Simulation summary

La2Pd4Ge3Sb (space group P-4m2, tetragonal) was studied in r²SCAN, where its CIELAB lightness L* equals 75, its a* (CIELAB colour) equals -5, its colour coordinate b* equals 10 and its colour coordinate C* (CIELAB) equals 12.

Within r²SCAN, PrNi2Ge2 (space group I4/mmm, tetragonal) is found to have a magnitude of the Ge quadrupole coupling constant of 44.0 MHz and a highest Ge NQR frequency of 7.33 MHz.

CaTcIrSi2 (space group I-4m2, tetragonal) was studied in r²SCAN, where its interband imaginary permittivity ε″ at 0.5 eV equals 31, its interband imaginary permittivity ε″ at 0.75 eV equals 35, its interband imaginary permittivity ε″ at 1 eV equals 23, its interband imaginary permittivity ε″ at 1.25 eV equals 23, its interband imaginary permittivity ε″ at 1.5 eV equals 21 and its interband imaginary permittivity ε″ at 2 eV equals 15.

BaLuFe4O7 (space group P21, monoclinic) was studied in r2SCAN+U, where its stiffness matrix element C11 equals 158 GPa, its stiffness matrix element C12 equals 110 GPa, its stiffness matrix element C13 equals 77.8 GPa, its stiffness matrix element C22 equals 183 GPa, its stiffness matrix element C23 equals 104 GPa and its stiffness matrix element C33 equals 172 GPa.

Within r²SCAN, K2TlAgF6 (space group P21/c, monoclinic) is found to have an occupation n_3p per K atom of 6.0, a potassium 3p band centre (filled states only, valence band top at zero) of -11.96 eV, an occupation n_6s per Tl atom of 0.7, a thallium 6s band centre (filled states only, valence band top at zero) of -6.73 eV, an occupation n_6p per Tl atom of 0.5 and a thallium 6p band centre (filled states only, valence band top at zero) of -4.56 eV.

Within r²SCAN, LaPt4GaAl2 (space group R-3m) is found to have a DOS at the Fermi level (SOC included) of 0.24 per eV per atom.

YNiSb (space group P63mc) was studied in HSE06, where its calculated electronic band gap equals 0.0 eV.

CmWN3 (space group Ama2) was studied in HSE06, where its calculated electronic band gap equals 2.4 eV.